Computed values

zinc indium gallium oxide (ZnInGaO4) (space group R3m, no. 160), strontium-on-indium substitution (Sr_In), ordered model, charge -1, no free-carrier scattering, 1e20 defects/cm³, averaged over directions by HSE06 (partly with r²SCAN force constants) + T-matrix and Boltzmann transport (remark: the same calculation in r2SCAN missed its lab check on dopants that give free carriers; the real, disordered material conducts heat much less well) → lattice thermal conductivity κ_L at 300 K in the mass-only approximation for defect scattering 24.3 W m⁻¹ K⁻¹
rutile SnO2, gallium-on-tin substitution (Ga_Sn), charge +1, no free-carrier scattering, 1e20 defects/cm³, averaged over directions by HSE06 (partly with r²SCAN force constants) + T-matrix and Boltzmann transport (remark: the same calculation in r2SCAN missed its lab check on dopants that give free carriers; the defect's scattering is probably a little low) → κ_L (300 K, defect IFC perturbation only) 30.6 W m⁻¹ K⁻¹
4H-SiC (space group P63mc, no. 186), palladium-on-carbon substitution (Pd_C), 4H polytype, hexagonal (h) C site, neutral, 1e20 defects/cm³ by HSE06 (partly with r²SCAN force constants) + T-matrix and Boltzmann transport (remark: the same calculation in r2SCAN missed its lab check; from a small supercell, whose images affect the defect strongly) → κ_L (⊥ c, 300 K) 145 W m⁻¹ K⁻¹, κ_ph(300 K) along c 131 W m⁻¹ K⁻¹
rock-salt MgO, palladium-on-magnesium substitution (Pd_Mg), charge +2, no free-carrier scattering, 1e20 defects/cm³ by r²SCAN + T-matrix and Boltzmann transport (remark: this method missed its lab check on dopants that give free carriers; the defect's scattering is probably a little low) → κ_L (300 K, defect IFC perturbation only) 47.8 W m⁻¹ K⁻¹
bixbyite In2O3 (space group Ia-3, no. 206), ruthenium-on-indium substitution (Ru_In), S6-symmetric In site, charge +2, 3 unpaired electrons, no free-carrier scattering, 1e20 defects/cm³ by HSE06 (partly with r²SCAN force constants) + T-matrix and Boltzmann transport (remark: the same calculation in r2SCAN missed its lab check on dopants that give free carriers; the defect's scattering is probably a little low; leaves out scattering by the defect's spin or reorientation; the change in the bonds probably reaches beyond the atoms calculated) → lattice contribution to thermal conductivity at 300 K including boundary scattering with L_b = 20 nm 3.48 W m⁻¹ K⁻¹, lattice contribution to thermal conductivity at 300 K including boundary scattering with L_b = 100 nm 5.67 W m⁻¹ K⁻¹, lattice contribution to thermal conductivity at 300 K including boundary scattering with L_b = 1000 nm 9.45 W m⁻¹ K⁻¹
β-Ga2O3 (space group C2/m), Cd on Ga's site, octahedral Ga site, charge -1, no free-carrier scattering, 1e20 defects/cm³, averaged over directions by PBEsol (partly with r²SCAN force constants) + T-matrix and Boltzmann transport (remark: the same calculation in r2SCAN missed its lab check on dopants that give free carriers; the defect's scattering is probably a little low) → lattice contribution to thermal conductivity at 300 K including boundary scattering with L_b = 20 nm 5.10 W m⁻¹ K⁻¹, lattice contribution to thermal conductivity at 300 K including boundary scattering with L_b = 100 nm 7.81 W m⁻¹ K⁻¹, lattice contribution to thermal conductivity at 300 K including boundary scattering with L_b = 1000 nm 11.5 W m⁻¹ K⁻¹